| Formula | Case | Functional | net spin magnetization summed over all In sites [electrons] | net spin magnetization summed over all N sites [electrons] | net spin magnetization summed over all O sites [electrons] |
|---|---|---|---|---|---|
| bixbyite indium oxide | N incorporated on the O sublattice (N(O)), 0 charge state, S = 1/2, symmetry close to C1 | DD-PBE0 on HSE06 geometries | 0.00 | 0.83 | 0.17 |